First-principles data

BaLa2Zn2 (Cmmm) by r2SCAN+SOC → atomic volume 33.4 Å³ per atom
MgSnPAs (Cc) by HSE → ρ_calc 3.936 g/cm3, avg. NN distance r_NN 2.548 Å, length of lattice vector a 8.479 Å, b-axis length 8.480 Å, length of lattice vector c 7.199 Å, interaxial angle β in the conventional cell 125.8 °
Cs4SiGeS6 (Cm) by GGA-PBEsol → G_Hill 6.68 GPa, E_VRH 17.55 GPa, ω_max(Γ) of the simulation cell 570.9 1/cm, mixing energy relative to Cs2SiS3 and Cs2GeS3 in the C2/m structure 0.639 meV atom⁻¹, VRH Poisson's ratio 0.313, longitudinal wave speed c_L in a polycrystal 2.658 km s⁻¹
Y6Zn3AlGa2 (Immm) by SG4 → atomic volume 22.1 Å³ per atom